[PET-MAD-S 1.6 (machine-learned potential)] Rh2AlGa in R-3m, periodic 4/4 multilayer: volume per atom = 13.3 Å3/atom
[DFT (PBEsol)] ZrHfCrSe in Amm2, 1 + 1 superlattice: volume per atom = 17.2 Å3/atom